DFT results

HfSiO4 in I41/amd, no. 141, defect pair of a vacancy on the O sublattice and the H interstitial (V_O–H_i), lowest-energy structure taken separately for each charge
functional: HSE06 hybrid DFT
remark: the supercell may bias an open shell's anisotropy; not checked against measurements
P_min (q = -2, EF at VBM), lowest principal value of the elastic dipole tensor Pij (P > 0 for expansion): -2.1 eV
median eigenvalue of Pij for q = -2 and EF = Ev (positive = lattice expansion): 4.1 eV
highest elastic dipole principal value for the defect with charge -2, Fermi level at the top of the valence band (expansion positive): 11.0 eV

e + ZrCl3 → Cl + ZrCl2+ + 2e (dissociative ionization, gas phase)
functional: B2GP-PLYP-D3(BJ)//ωB97X-D3(BJ)
remark: not checked against measurements
thermodynamic energy threshold E_thr at 0 K: 12.52 eV

third intermediate in the aqueous cleavage of the Si-C bond of Si(OH)3-CH2SiH3 (a cluster model of SiC or SiCO) by H3PO4, 3 further explicit waters, etchant at 1 mol/L, dissociative path; at this point: with the bond broken and nothing in its place
functional: ωB97M-V/SMD//B3LYP-D4
intrinsic atomic orbital partial charge on the central silicon atom: 1.90 e
q_IAO(leaving C): -0.89 e

gas-phase dissociation SnMeEt → SnEt + CH3
functional: ωB97M-V//ωB97X-D3(BJ)
remark: not checked against measurements
0 K bond dissociation energy: 2.38 eV

amorphous SiO2 with 4.1 OH per nm², bis(ethylcyclopentadienyl)ruthenium adsorbed on a full inhibitor layer of 1,3-dimethylimidazol-2-ylidene (bound by IMe + H* → C5H9N2*; 0.7 per nm²), 1.45 nm² cell, gas at 10 Pa
functional: transition-state theory on rev-vdW-DF2//r2SCAN+rVV10
remark: not checked against measurements; one patch of a glass that a learned potential made; the slab has a lower form; with estimated vibrations
log10 θ_mol,eq (fractional, non-reactive) at 250 °C: -5.6

a-Al2O3 with an OH site density of 7.2 sites/nm², inhibitor layer of 1,2,4-triazole (bound by triazole + OH* → C2H2N3* + H2O), 1.11 nm² periodic slab model
functional: HSE06-D3(BJ)//r2SCAN+rVV10
remark: r2SCAN+rVV10 missed its lab check on layers' densities and losses; another form might fill its gaps; one patch of a glass that a learned potential made; sensitive to the site; some protons have moved; the slab has a lower form
incremental reaction energy per molecule from 1.8 to 2.7 molecules per nm²: -0.43 eV
incremental reaction energy per molecule from 2.7 to 3.6 molecules per nm²: 0.07 eV

bare W(110), F atom (bonded to 2 W of the surface; one of 2 alike) of reacted hexafluorobutadiene (split into 3 × F (on W) and C4F3 (on W)), coverage 0.88 per nm²
functional: r2SCAN on r2SCAN+rVV10 geometries
remark: other products may be lower
initial-state Bader charge of F (no core hole): -0.71 e
final-state partial charge on F from Bader analysis, including the charge of the core hole: -0.06 e
extra electrons in the adsorbate's Bader volumes with the core hole relative to the ground state (overestimate of charge transfer): 0.42

2×1 reconstruction of Si(100) saturated with one H per dimer atom, compared against amorphous SiO2 carrying 4.1 OH per nm², initial uptake of tetrakis(dimethylamido)molybdenum with no inhibitor, precursor pressure at the surface 10 Pa
functional: transition-state theory on HSE06-D3(BJ)//r2SCAN+rVV10 (no better than guessing on published processes)
remark: r2SCAN+rVV10 missed its lab check on sticking probabilities; first steps on ideal surfaces, not a film's selectivity; one patch of a glass that a learned potential made; the slab has a lower form; this approach missed its lab check on selectivity; uptake on H-terminated Si may be too high; uptake on SiO2 may be too high
log₁₀[r_uptake(H-terminated Si)/r_uptake(SiO2)] at 150 °C: -3.9
log₁₀[r_uptake(H-terminated Si)/r_uptake(SiO2)] at 250 °C: -4.1
log₁₀[r_uptake(H-terminated Si)/r_uptake(SiO2)] at 350 °C: -4.2

an isolated pair of neutral Rb and Re atoms, lowest electronic state found, the interaction energy over the bare nuclei's repulsion
functional: scalar-relativistic r2SCAN
remark: not checked against measurements; lacks spin-orbit coupling, which matters here
interatomic screening function at 1.1 Å separation: 0.00400
interatomic screening function at 1.2 Å separation: 0.00282
interatomic screening function at 1.3 Å separation: 0.00201
interatomic screening function at 1.4 Å separation: 0.00144
interatomic screening function at 1.5 Å separation: 0.00102
interatomic screening function at 1.6 Å separation: 0.000720

oxygen vacancy with 2 incorporated hydrogen atoms near the interface of amorphous Al2O3 on amorphous InGa3Zn2O8, within non-crystalline InGa3Zn2O8, 0.3 Å from interface no. 1
functional: TASK
remark: one site in one model; the glass itself may hold the carrier; the same calculation in HSE06 missed its lab check
(+2/0) charge transition level above the a-InGa3Zn2O8 VBM: 2.42 eV

t-HfO2 (space group P42/nmc) with 6.25% Sn on cation sites and 1.56% uncompensated V_O per O site, 0 GPa, Hf30Sn2O63 quasirandom supercell, single configuration
functional: r2SCAN+rVV10
remark: the tetragonal cell is distorted, and is tetragonal only on average
average Bader charge of Sn: 2.02 e
average Bader charge of Hf: 2.73 e
average Bader charge of O: -1.37 e

BN in F-43m, no. 216, H interstitial (H_i), in the lowest-energy configuration along its migration path
functional: HSE06 hybrid DFT
remark: not checked against measurements
relaxation volume for q = +1, EF at the VBM: 4.0 Å3
charge-state +1 relaxation volume, Fermi level pinned to the conduction band edge: 4.5 Å3

SiC in P63mc, no. 186, (6,2) DSSF on (0001), 4H polytype, stacking in Zhdanov notation, counted towards the silicon face
functional: HSE06 on r2SCAN geometries
fault-induced potential step ΔV (electron potential energy), crossing towards the cation face: -0.260 eV

V_O defect in the interface region of a-HfO2 on a-InGaZnO4, 0.0 Å into the amorphous HfO2 from interface 1, total charge +2, reaction: H in the O vacancy + H on a nearby anion → the vacancy + H2
functional: HSE06 hybrid DFT
remark: one path at one site in one model; may include a change elsewhere in the stack; the products have a lower arrangement; not checked against measurements
barrier height for the reverse reaction: 0.65 eV
energy difference between final and initial states, E_f − Ei: 0.78 eV

gas-phase reaction ZnFCl → ZnF + Cl
functional: a collision-limit estimate on ωB97M(2)//PBE0-D3(BJ)
remark: not checked against measurements
upper bound on log10(k∞/s⁻¹) at 200 °C: -30.3
upper bound on log10(k∞/s⁻¹) at 300 °C: -22.1
upper bound on log10(k∞/s⁻¹) at 400 °C: -16.4

Sc-rich (2 1 0) antiphase boundary with displacement vector 1/2[1 -1 1] in CsCl-type ScAl
functional: RPBE
remark: not checked against measurements
APB energy, Al-rich limit (μ_Al of elemental Al): 0.724 J/m²

adsorbed CH2CHCCH2O on Ru(10-11)
functional: r2SCAN+rVV10//rev-vdW-DF2
remark: the same calculation in rev-vdW-DF2 missed its lab check
formation energy taking CH4(g), H2O(g) and H2(g) as reference states: 2.58 eV

reaction Pt(MeCp)(CH3)2* → Pt(CH3)2* + (MeCp)* on PtSi(011)
functional: non-spin-polarized r2SCAN+rVV10//rev-vdW-DF2
remark: the same calculation in rev-vdW-DF2 missed its lab check; these minima needn't be the lowest
forward barrier height from the neighbouring reactant-side minimum to the transition state: 0.031 eV
intrinsic reverse barrier from the local minimum adjoining the transition state on the product side: 1.162 eV

thermal ALD of CoSi on Co/Si-terminated CoSi(100) from Co(CO)3(NO), then Si2H6, doses: 10 Pa for 2 s then 100 Pa for 10 s, with 5 s purges
functional: a mean-field microkinetic model on optB88-vdW//rev-vdW-DF2 (worse than guessing on published processes)
remark: this model missed its lab check; growth from the precursor alone may be false; the model has no sink for the precursor's carbon, so any that stays limits growth; saturation is unsure, as dense layers rebuild the surface; no growth of CoSi, with solid Si3N4 favoured; that may be false, as this functional puts deposition too far uphill; the precursor alone deposits more if its residues can form a compound; not yet steady
net Co deposition per ALD cycle at 200 °C: 0.032 atoms/nm²
net Si deposition per ALD cycle at 200 °C: 0.064 atoms/nm²

MgO in Fm-3m, interstitial As, charge +3, no free-carrier scattering, 1e20 defects/cm³
functional: PBEsol (partly with r2SCAN force constants) + T-matrix and Boltzmann transport
remark: the same calculation in r2SCAN missed its lab check on dopants that give free carriers; the defect's scattering is probably a little low
average inverse phonon lifetime due to defects at 2 THz: 45 ns⁻¹
average inverse phonon lifetime due to defects at 3 THz: 280 ns⁻¹
average inverse phonon lifetime due to defects at 4 THz: 520 ns⁻¹
average inverse phonon lifetime due to defects at 6 THz: 350 ns⁻¹
average inverse phonon lifetime due to defects at 8 THz: 290 ns⁻¹
average inverse phonon lifetime due to defects at 12 THz: 380 ns⁻¹

breaking of the Ge–H bond in GeH3-H by aqueous OH⁻, 1 M etchant, 3 more waters treated explicitly, associative channel
functional: r2SCAN-D4/SMD//B3LYP-D4
remark: this method missed its lab check; the change with temperature is unreliable; rough, as its top isn't a saddle; ωB97M-V's barriers for Ge and SiGe are far above those from measured etch rates
log10 of the reaction rate per bond in 1/s from the Eyring equation at 80 °C with 1 M etchant: -5.5

Si0.5Ge0.5(100)-(2×1), with one H on each dimer atom, Cl atom (in ClMoO2; bonded to Mo) of the adsorbed product of the step Si-H* + MoO2Cl2 → Si-MoO2Cl* + HCl, coverage 0.82 per nm²
functional: r2SCAN ΔSCF on r2SCAN+rVV10 geometries
remark: its lab check passed, but had no case like this; one random arrangement of the alloy; the product may have lower forms; less sure, as electrons probably drifted into a level that the hole pulls down
Cl 2p3/2 binding energy (referenced to the vacuum level of the adsorbate-free surface, calibrated to one measured line): 203.78 eV

wurtzite-type BeO with zinc substituted on 33.3% of the cation sites, fully relaxed, single Be32Zn16O48 SQS, single domain
functional: DFT-LDA
remark: not checked against measurements
stiffness coefficient C11: 335 GPa
stiffness coefficient C12: 138 GPa
stiffness coefficient C13: 119 GPa
stiffness coefficient C33: 365 GPa
stiffness coefficient C44: 88 GPa

bare Mo(110) surface, surface Mo atom (bonded to 10 Mo, and to P and Cl of the adsorbate; 0.1 Å above the adsorbate-free surface's top heavy atom) beside reacted PCl3 (split into P (on Mo) and 3 × Cl (on Mo)), coverage 0.89 × 10¹⁴ cm⁻²
functional: RPBE ΔSCF on r2SCAN+rVV10 geometries
remark: its lab check passed, but had no case like this; other products may be lower
Mo 3d5/2 BE (vs. EF, one-point calibration to experiment): 227.83 eV
Mo 3d5/2 core-level shift with respect to the substrate line: -0.06 eV

ferroelectric LiTaO3 in R3c, no. 161, F interstitial (F_i)
functional: G0W0 from r2SCAN + r2SCAN relaxation energies
remark: a lower state may be missing; the host's gap is unsure; the carriers probably lie mostly on the host's atoms; the guest may have taken a host atom's site; not converged with the cell's size; not checked against measurements
ε(3+/2+) − Ev: 1.67 eV
ε(2+/+) − Ev: 1.30 eV

gas-phase reaction Co(iPr-amd)2 → Co(iPr-amd) + iPr-amd, iPr-amd: N,N'-diisopropylacetamidinate
functional: PBE0-D3(BJ)
remark: not checked against measurements
ΔH_298K of reaction: 408.7 kJ mol⁻¹
reaction entropy change, ΔSr, at 298 K and 1 bar: 199 J/(mol K)

gas-phase dissociation Mo(NtBu)2Me → Mo(NtBu)Me + NtBu
functional: PBE0-D3(BJ)//ωB97X-D3(BJ)
remark: not checked against measurements; the double hybrid and the other functionals disagree
0 K bond dissociation energy: 4.61 eV

ZrCuGeAs in P4/nmm, no. 129, at the r2SCAN equilibrium geometry
functional: r2SCAN + Boltzmann transport with a constant mean free path
remark: this method missed its lab check; the bands' parts of the mean Hall coefficient nearly cancel, so unequal scattering could change even its sign; so anisotropic that a polycrystal's value can lie far from the mean
single-band carrier concentration at 295 K from the absolute value of the mean RH: 0.522 ×10²² cm⁻³
Hall-effect mobility at 295 K per nm of carrier mean free path: 3.21 cm²/Vs

gas-phase ion-pair formation e⁻ + SnMe2 → SnMe⁺ + CH3⁻ + e⁻
functional: r2SCAN-D4//ωB97X-D3(BJ)
remark: not checked against measurements
thermodynamic energy threshold E_thr at 0 K: 9.16 eV

Ir adatom on Cu(111)
functional: r2SCAN+rVV10
closest Cu separation at the diffusion saddle point (lowest-barrier hop): 2.36 angstrom
vertical distance above the clean surface's outermost atom at the saddle of the minimum-barrier hop: 1.80 angstrom
QTAIM (Bader) charge at the saddle point of the lowest-barrier hop: -0.37 e
abs(ms) of the adatom from Hirshfeld partitioning, saddle point of the lowest-barrier hop: 1.27 Bohr magnetons

InGaZnO4 in the amorphous state, O atom (bonded to 1 In, 1 Ga and 1 Zn at 1.84 to 2.13 Å) (the lower in coupling of 2 such), pristine, quenched model 5
functional: r2SCAN with semicore states
remark: such values missed their lab check; a learned potential made the glass
C_Q (e²qQ/h) of ¹⁷O: 3.63 MHz

Si–O bond cleavage in SiH2(OH)–OSiH3 (HSQ cluster model) by H2O in aqueous solution, 3 additional explicit water molecules, pure water, associative mechanism
functional: ωB97M-V/SMD//B3LYP-D4
remark: this method missed its lab check
ΔG‡ at 25 °C (maximum rise in G from the reactants or any prior minimum): 86.4 kJ mol⁻¹
log10 k (Eyring, per bond, k in s⁻¹, 25 °C, pure water): -2.3